First-principles data

Calculations on Mo4Sc4B3C3 in P-1 with r2SCAN+D3(BJ) (remark: doubtful: it includes the strain energy of another functional's geometry) yield an E_f of -0.42 eV/atom.
With DFT (PBEsol), we obtain for AuPt3Sb8 in R-3 a lowest q = 0 optical phonon frequency ν_opt (minus sign if imaginary) of 61.05 cm⁻¹.
Calculations on Te_As (site 1 of 2) in Al2Ga2PAs3 in Fmm2 (1 out of 12) with hybrid DFT (HSE06) yield a substitutional energy of 1.41 eV.
Calculations on ZnCdTe2 (1 1 0) in Pmc21 (slab thickness = 7.7 Å) with DFT (PBEsol) yield a calculated lowest direct bandgap of 1.551 eV.